Computed values

InPO4 (indium phosphate) (I41/amd, no. 141)
functional: r²SCAN
average surface energy γ_avg of the Wulff particle: 0.83 J/m²
percentage area of the main crystallographic form in the equilibrium habit: 58 %
flatness of the equilibrium crystal shape: 1
elongation of the equilibrium crystal shape: 1.74
Wulff shape sphericity Ψ: 0.86
ΔE_f (5 nm particle): -2.136 eV/atom

BaTaSbO5 (Pnma, no. 62)
functional: r²SCAN
average surface energy γ_avg of the Wulff particle: 0.57 J/m²
percentage area of the main crystallographic form in the equilibrium habit: 47 %
flatness of the equilibrium crystal shape: 1.98
elongation of the equilibrium crystal shape: 1.15
Wulff shape sphericity Ψ: 0.81
ΔE_f (5 nm particle): -2.579 eV/atom

double perovskite BYNO
functional: r²SCAN
average surface energy γ_avg of the Wulff particle: 1.20 J/m²
flatness of the equilibrium crystal shape: 1
elongation of the equilibrium crystal shape: 1
Wulff shape sphericity Ψ: 0.92
ΔE_f (5 nm particle): -3.247 eV/atom

LiZnAlF6 (P312, no. 149)
functional: r²SCAN
average surface energy γ_avg of the Wulff particle: 0.49 J/m²
flatness of the equilibrium crystal shape: 2.42
elongation of the equilibrium crystal shape: 1